Task: estimate the PBE0@PBE result for a freestanding sheet of Bi3SbS2Te4 (Cm) (1 monolayer) (remark: doubtful).
Answer: conduction band minimum below the vacuum level 3.88 eV

Task: estimate the DFT-LDA result for a sheet of SnBiSbTe4 (R3m) (1 layer).
Answer: conduction band minimum below the vacuum level 4.55 eV

Q: What does optB86b-vdW give for a freestanding sheet of Si4H?
A: The conduction band minimum below the vacuum level is 3.91 eV.

Task: estimate the SCAN result for GaAs(110) surface (16.0 Å thick film).
Answer: conduction band minimum below the vacuum level 3.98 eV
In the lab, it shows an electron affinity of 4.07 eV (single crystal, (110) face, photoelectric threshold minus gap).